a-InGaZnO4 at a low density of 4.75 g/cm³, H atom (neighbours Zn at 1.73 Å (which has 3 O), In at 1.87 Å (3 O); nearest O at 2.65 and 2.69 Å) at an O vacancy holding one H (charge +1; as H on metal; the missing O was bonded to 2 In and 1 Ga; nearest metals Ga at 1.9 Å, In at 2.4 Å, In at 2.9 Å, Zn at 3.3 Å and Zn at 4.0 Å)
functional: LAK on r²SCAN geometries
remark: such values missed their lab check, which had only other elements; a learned potential made the glass
quadrupole coupling C_Q of ²H: 0.052 MHz
field-gradient asymmetry η: 0.55